Computed values

C15 YNi2 by r²SCAN -> L* value 83, color coordinate a* -1, yellowness (b*) 8, C* 8
Au1 Ge3 Y3 (C2/m) by r²SCAN -> volume-normalized absorption cross section of a small nanosphere in water (400–700 nm) 13 μm²/μm³, volume-normalized absorption cross section of a small nanosphere in water (700–1350 nm) 6.6 μm²/μm³
BaYAgTe2Se (Cmcm) by r²SCAN+rVV10 -> main component Vzz of the EFG tensor at Ag -0.78 ×10²¹ V/m², electric field gradient asymmetry η at the silver nucleus 0.21, main component Vzz of the EFG tensor at Ba 0.91 ×10²¹ V/m², electric field gradient asymmetry η at the barium nucleus 0.65, modulus of the barium nuclear quadrupole coupling e²Qq/h 5.19 MHz, highest pure quadrupole resonance frequency of barium 2.77 MHz
Ce1 O5 P1 Tl1 (C2/c) by r²SCAN shifted to the HSE06 gap -> refractive index nearly perpendicular to (100) at a wavelength of 589 nm 1.99, refractive index n along [010] at λ = 589 nm 2.05, index of refraction at 589 nm for light polarized 7° from the c-axis 2.13